Simulation summary

At the DD-PBE0 on HSE06 geometries level, the Zn–Zn complex (ZnSi–ZnSi) in Si (charge -1, spin 1/2, about C2h symmetry, nucleus: Si with 4 Si at 2.34 to 2.36 Å, 2.34 Å from the atom with the most spin, mean of 4 alike) (remark: probably depends on the cell's size) shows a site spin magnetisation (Voronoi-cell integration) of 0.015 electrons.